Computed values

Cs2Co3RhF12 in C2/m / r²SCAN+U / net magnetization: 0.12 T / degree of spin polarisation at the Fermi energy: 3 %
K4TcO5 in I4 / r2SCAN / net magnetization: 0.067 T